Calculated properties

rutile magnesium difluoride, As_Mg center
functional: r2SCAN with HSE06 band edges
ZPL position for hole capture by a center of charge 0: 6.08 eV
relaxation energy E_rel (hole capture, initial charge 0): 2.22 eV
average phonon energy for hole capture in charge state 0: 46 meV
lower-bound estimate of the Huang–Rhys parameter S for hole trapping in charge state 0: 48.3
classical activation barrier to radiationless hole capture at a centre of charge 0: 1.68 eV
PL FWHM (300 K, hole capture, initial charge 0): 0.89 eV

tetragonal perovskite lead titanium oxide, Znᵢ center
functional: r2SCAN with HSE06 band edges
remark: a lower state may be missing
ZPL position for hole capture by a center of charge +1: 2.86 eV
relaxation energy E_rel (hole capture, initial charge +1): 1.11 eV
average phonon energy for hole capture in charge state +1: 78 meV
lower-bound estimate of the Huang–Rhys parameter S for hole trapping in charge state +1: 14.3
classical activation barrier to radiationless hole capture at a centre of charge +1: 0.68 eV
PL FWHM (300 K, hole capture, initial charge +1): 0.73 eV

sinoite (disilicon dinitride oxide), Ruᵢ center
functional: r2SCAN with HSE06 band edges
remark: a lower state may be missing
ZPL position for hole capture by a center of charge 0: 3.44 eV
relaxation energy E_rel (hole capture, initial charge 0): 2.13 eV
average phonon energy for hole capture in charge state 0: 48 meV
classical activation barrier to radiationless hole capture at a centre of charge 0: 0.20 eV
PL FWHM (300 K, hole capture, initial charge 0): 0.88 eV

InAl₇N₈ (#8), Mo_In center, chemically ordered alloy
functional: DD-RSH-CAM
ZPL of the conduction-band-to-defect transition (initial charge state +2): 3.25 eV
lattice reorganization energy λ (e⁻ capture, initial q = +2): 0.79 eV
mean phonon energy E_ph for capture of an electron by the +2 charge state: 97 meV
S (Huang–Rhys, lower bound) for e⁻ capture at q = +2: 8.1
classical barrier for nonradiative electron capture in the +2 charge state: 1.92 eV
luminescence band maximum for radiative capture of an electron by the defect with charge +2: 2.46 eV

orthorhombic tritantalum pentanitride, Ruᵢ center
functional: HSE06
remark: a lower state may be missing; this method missed its lab check on levels
ZPL position for hole capture by a center of charge +1: 1.30 eV
relaxation energy E_rel (hole capture, initial charge +1): 0.95 eV

CuAu-ordered GaAlAs₂ (#115), Sb_Ga center, chemically ordered alloy
functional: r2SCAN with HSE06 band edges
ZPL of the conduction-band-to-defect transition (initial charge state +2): 1.12 eV
lattice reorganization energy λ (e⁻ capture, initial q = +2): 0.20 eV
mean phonon energy E_ph for capture of an electron by the +2 charge state: 28 meV
S (Huang–Rhys, lower bound) for e⁻ capture at q = +2: 7.1
classical barrier for nonradiative electron capture in the +2 charge state: 1.05 eV
free-to-bound emission linewidth at 300 K (electron capture in charge state +2): 0.25 eV

α-germanium(II) telluride (#160), Bᵢ center
functional: r2SCAN+rVV10 with HSE06 band edges
remark: a lower state may be missing; this method missed its lab check on levels
ZPL of the conduction-band-to-defect transition (initial charge state 0): 0.42 eV
lattice reorganization energy λ (e⁻ capture, initial q = 0): 0.12 eV
mean phonon energy E_ph for capture of an electron by the 0 charge state: 26 meV
S (Huang–Rhys, lower bound) for e⁻ capture at q = 0: 4.5
classical barrier for nonradiative electron capture in the 0 charge state: 0.20 eV
free-to-bound emission linewidth at 300 K (electron capture in charge state 0): 0.19 eV

magnesium monoxide (MgO) (#225), Mg-site vanadium
functional: r2SCAN with HSE06 band edges
remark: this method missed its lab check on levels
ZPL position for hole capture by a center of charge 0: 3.76 eV
relaxation energy E_rel (hole capture, initial charge 0): 1.27 eV
average phonon energy for hole capture in charge state 0: 75 meV
lower-bound estimate of the Huang–Rhys parameter S for hole trapping in charge state 0: 17.0
classical activation barrier to radiationless hole capture at a centre of charge 0: 1.21 eV
PL FWHM (300 K, hole capture, initial charge 0): 0.77 eV

4H-carborundum, H_C center, site 2a, first coordination shell 4 × Si, average site–Si distance 1.89 Å
functional: HSE06
ZPL position for hole capture by a center of charge 0: 1.99 eV
relaxation energy E_rel (hole capture, initial charge 0): 0.42 eV
average phonon energy for hole capture in charge state 0: 80 meV
lower-bound estimate of the Huang–Rhys parameter S for hole trapping in charge state 0: 5.3
classical activation barrier to radiationless hole capture at a centre of charge 0: 1.47 eV
emission peak energy for radiative hole capture in charge state 0: 1.57 eV

sphalerite zinc monoselenide, Sb_Se center
functional: DD-RSH-CAM
remark: a charge may not be stable; this method missed its lab check on levels
ZPL of the conduction-band-to-defect transition (initial charge state 0): 1.75 eV
lattice reorganization energy λ (e⁻ capture, initial q = 0): 0.47 eV
mean phonon energy E_ph for capture of an electron by the 0 charge state: 24 meV
S (Huang–Rhys, lower bound) for e⁻ capture at q = 0: 19.5
classical barrier for nonradiative electron capture in the 0 charge state: 0.88 eV
luminescence band maximum for radiative capture of an electron by the defect with charge 0: 1.28 eV

alpha-AlF3 (R-3c), B on Al's site
functional: r2SCAN with HSE06 band edges + a polaron self-interaction correction
ZPL of the conduction-band-to-defect transition (initial charge state +1): 6.84 eV
lattice reorganization energy λ (e⁻ capture, initial q = +1): 2.19 eV
mean phonon energy E_ph for capture of an electron by the +1 charge state: 67 meV
S (Huang–Rhys, lower bound) for e⁻ capture at q = +1: 32.8
classical barrier for nonradiative electron capture in the +1 charge state: 2.48 eV
free-to-bound emission linewidth at 300 K (electron capture in charge state +1): 0.97 eV

2H-MoS2 (P63/mmc), interstitial Au
functional: DD-RSH-CAM
remark: a lower state may be missing; a charge may not be stable; this method missed its lab check on levels
ZPL position for hole capture by a center of charge 0: 1.19 eV
relaxation energy E_rel (hole capture, initial charge 0): 0.19 eV
emission peak energy for radiative hole capture in charge state 0: 0.99 eV
PL FWHM (300 K, hole capture, initial charge 0): 0.24 eV

monoclinic ZrO2 (P21/c), interstitial Pd
functional: DD-RSH-CAM
remark: a lower state may be missing; this method missed its lab check on levels
ZPL position for hole capture by a center of charge +1: 3.60 eV
relaxation energy E_rel (hole capture, initial charge +1): 1.42 eV
average phonon energy for hole capture in charge state +1: 64 meV
lower-bound estimate of the Huang–Rhys parameter S for hole trapping in charge state +1: 22.2
classical activation barrier to radiationless hole capture at a centre of charge +1: 0.84 eV
emission peak energy for radiative hole capture in charge state +1: 2.19 eV

zinc-blende AlAs (F-43m), P on Al's site
functional: r2SCAN with HSE06 band edges
ZPL position for hole capture by a center of charge 0: 1.23 eV
relaxation energy E_rel (hole capture, initial charge 0): 0.20 eV
average phonon energy for hole capture in charge state 0: 35 meV
lower-bound estimate of the Huang–Rhys parameter S for hole trapping in charge state 0: 5.7
classical activation barrier to radiationless hole capture at a centre of charge 0: 1.28 eV
PL FWHM (300 K, hole capture, initial charge 0): 0.26 eV

GeSi₃ (#115), Au_Si center, ordered alloy, host site 2g (neighbors: 2 × Si, 2 × Ge, ⟨d⟩ = 2.38 Å)
functional: r2SCAN with HSE06 band edges
remark: this method missed its lab check on levels
ZPL of the conduction-band-to-defect transition (initial charge state +1): 0.64 eV
lattice reorganization energy λ (e⁻ capture, initial q = +1): 0.07 eV
free-to-bound emission linewidth at 300 K (electron capture in charge state +1): 0.15 eV

B-tantalum(V) oxide, Ir_Ta center
functional: DD-RSH-CAM
ZPL of the conduction-band-to-defect transition (initial charge state 0): 2.84 eV
lattice reorganization energy λ (e⁻ capture, initial q = 0): 1.09 eV
mean phonon energy E_ph for capture of an electron by the 0 charge state: 83 meV
S (Huang–Rhys, lower bound) for e⁻ capture at q = 0: 13.2
classical barrier for nonradiative electron capture in the 0 charge state: 0.71 eV
luminescence band maximum for radiative capture of an electron by the defect with charge 0: 1.76 eV

α-Al2O3 (R-3c), C on Al's site
functional: DD-RSH-CAM
remark: this method missed its lab check on levels
ZPL position for hole capture by a center of charge 0: 6.19 eV
relaxation energy E_rel (hole capture, initial charge 0): 2.49 eV
average phonon energy for hole capture in charge state 0: 101 meV
lower-bound estimate of the Huang–Rhys parameter S for hole trapping in charge state 0: 24.8
classical activation barrier to radiationless hole capture at a centre of charge 0: 1.37 eV
emission peak energy for radiative hole capture in charge state 0: 3.70 eV

hexagonal La2O3 (P-3m1), interstitial W
functional: r2SCAN with HSE06 band edges
remark: a lower state may be missing; an unsure finite-size correction
ZPL of the conduction-band-to-defect transition (initial charge state +6): 2.80 eV
lattice reorganization energy λ (e⁻ capture, initial q = +6): 0.96 eV
mean phonon energy E_ph for capture of an electron by the +6 charge state: 65 meV
S (Huang–Rhys, lower bound) for e⁻ capture at q = +6: 14.7
classical barrier for nonradiative electron capture in the +6 charge state: 0.88 eV
free-to-bound emission linewidth at 300 K (electron capture in charge state +6): 0.64 eV

Y₃Al₅O₁₂ garnet, Mo_Y center
functional: r2SCAN with HSE06 band edges
ZPL position for hole capture by a center of charge 0: 4.03 eV
relaxation energy E_rel (hole capture, initial charge 0): 1.30 eV
average phonon energy for hole capture in charge state 0: 57 meV
lower-bound estimate of the Huang–Rhys parameter S for hole trapping in charge state 0: 23.0
classical activation barrier to radiationless hole capture at a centre of charge 0: 1.43 eV
PL FWHM (300 K, hole capture, initial charge 0): 0.72 eV

zinc-blende BP (F-43m), Zr on B's site
functional: r2SCAN with HSE06 band edges
remark: this method missed its lab check on levels
ZPL position for hole capture by a center of charge 0: 1.72 eV

YAl3N4 (Cm), Ta on Al's site, an ordered alloy, on the 2a site with 4 N neighbours at a mean 1.95 Å
functional: DD-RSH-CAM
ZPL position for hole capture by a center of charge +1: 3.34 eV
relaxation energy E_rel (hole capture, initial charge +1): 0.92 eV
average phonon energy for hole capture in charge state +1: 72 meV
lower-bound estimate of the Huang–Rhys parameter S for hole trapping in charge state +1: 12.7
classical activation barrier to radiationless hole capture at a centre of charge +1: 1.61 eV
emission peak energy for radiative hole capture in charge state +1: 2.43 eV

zinc-blende boron monoarsenide, Wᵢ center
functional: DD-RSH-CAM
remark: a lower state may be missing; this method missed its lab check on levels
ZPL of the conduction-band-to-defect transition (initial charge state +1): 1.14 eV
lattice reorganization energy λ (e⁻ capture, initial q = +1): 0.12 eV
mean phonon energy E_ph for capture of an electron by the +1 charge state: 39 meV
S (Huang–Rhys, lower bound) for e⁻ capture at q = +1: 2.9
classical barrier for nonradiative electron capture in the +1 charge state: 2.29 eV
luminescence band maximum for radiative capture of an electron by the defect with charge +1: 1.03 eV

In4AsP3 (P-43m), interstitial Al, an ordered alloy
functional: r2SCAN+rVV10 with HSE06 band edges
remark: a lower state may be missing; an unsure finite-size correction
ZPL position for hole capture by a center of charge +2: 0.66 eV

corundum-type gallia, Cuᵢ center
functional: r2SCAN with HSE06 band edges
remark: a lower state may be missing
ZPL position for hole capture by a center of charge +1: 2.74 eV
relaxation energy E_rel (hole capture, initial charge +1): 1.20 eV
average phonon energy for hole capture in charge state +1: 56 meV
lower-bound estimate of the Huang–Rhys parameter S for hole trapping in charge state +1: 21.5
classical activation barrier to radiationless hole capture at a centre of charge +1: 0.50 eV
PL FWHM (300 K, hole capture, initial charge +1): 0.68 eV

C (Fd-3m), interstitial Ru
functional: r2SCAN with HSE06 band edges
remark: a lower state may be missing; not converged with the cell's size
ZPL of the conduction-band-to-defect transition (initial charge state +1): 2.84 eV
lattice reorganization energy λ (e⁻ capture, initial q = +1): 0.12 eV
mean phonon energy E_ph for capture of an electron by the +1 charge state: 101 meV
S (Huang–Rhys, lower bound) for e⁻ capture at q = +1: 1.1
classical barrier for nonradiative electron capture in the +1 charge state: 16.12 eV
free-to-bound emission linewidth at 300 K (electron capture in charge state +1): 0.26 eV

wurtzite aluminium nitride, Niᵢ center
functional: r2SCAN with HSE06 band edges
remark: a lower state may be missing
ZPL of the conduction-band-to-defect transition (initial charge state +1): 2.89 eV
lattice reorganization energy λ (e⁻ capture, initial q = +1): 0.83 eV
mean phonon energy E_ph for capture of an electron by the +1 charge state: 73 meV
S (Huang–Rhys, lower bound) for e⁻ capture at q = +1: 11.4
classical barrier for nonradiative electron capture in the +1 charge state: 1.26 eV
free-to-bound emission linewidth at 300 K (electron capture in charge state +1): 0.62 eV

cristobalite-like germanium(IV) selenide (#122), C_Se center
functional: HSE06
ZPL position for hole capture by a center of charge -2: 1.62 eV
relaxation energy E_rel (hole capture, initial charge -2): 0.40 eV
average phonon energy for hole capture in charge state -2: 29 meV
lower-bound estimate of the Huang–Rhys parameter S for hole trapping in charge state -2: 13.5
classical activation barrier to radiationless hole capture at a centre of charge -2: 0.94 eV
emission peak energy for radiative hole capture in charge state -2: 1.22 eV

c-boron nitride, P_N center
functional: r2SCAN with HSE06 band edges
ZPL of the conduction-band-to-defect transition (initial charge state +1): 5.07 eV
lattice reorganization energy λ (e⁻ capture, initial q = +1): 0.44 eV
mean phonon energy E_ph for capture of an electron by the +1 charge state: 139 meV
S (Huang–Rhys, lower bound) for e⁻ capture at q = +1: 3.1
classical barrier for nonradiative electron capture in the +1 charge state: 12.35 eV
free-to-bound emission linewidth at 300 K (electron capture in charge state +1): 0.58 eV

ZB gallium monoarsenide, Rh_Ga center
functional: HSE06
ZPL position for hole capture by a center of charge -1: 0.85 eV

anatase TiO2 (I41/amd), Rh on Ti's site
functional: HSE06
ZPL position for hole capture by a center of charge -1: 2.04 eV
relaxation energy E_rel (hole capture, initial charge -1): 0.86 eV
average phonon energy for hole capture in charge state -1: 75 meV
lower-bound estimate of the Huang–Rhys parameter S for hole trapping in charge state -1: 11.5
classical activation barrier to radiationless hole capture at a centre of charge -1: 0.40 eV
emission peak energy for radiative hole capture in charge state -1: 1.17 eV

tetraboron carbide (B₄C) (#8), Asᵢ center
functional: r2SCAN with HSE06 band edges
remark: a lower state may be missing
ZPL of the conduction-band-to-defect transition (initial charge state 0): 1.95 eV
lattice reorganization energy λ (e⁻ capture, initial q = 0): 0.87 eV
free-to-bound emission linewidth at 300 K (electron capture in charge state 0): 0.56 eV

β-trisilicon tetranitride, In_Si center
functional: HSE06
remark: a lower state may be missing; not checked against measurements
ZPL of the conduction-band-to-defect transition (initial charge state 0): 5.13 eV
lattice reorganization energy λ (e⁻ capture, initial q = 0): 0.86 eV
mean phonon energy E_ph for capture of an electron by the 0 charge state: 88 meV
S (Huang–Rhys, lower bound) for e⁻ capture at q = 0: 9.8
classical barrier for nonradiative electron capture in the 0 charge state: 5.27 eV
luminescence band maximum for radiative capture of an electron by the defect with charge 0: 4.27 eV